Calculated properties

- AcScWO6 (space group P-31c, No. 163): r2SCAN ab-plane effective electron mass 3.1 m_0, effective electron mass in the c direction 2.3 m_0
- MnCr2Se3S (space group Cm, No. 8): r2SCAN electron effective mass me* at 7° from c 0.47 m_0, b-axis electron effective mass 1.8 m_0, me* (7° from a*) 5.1 m_0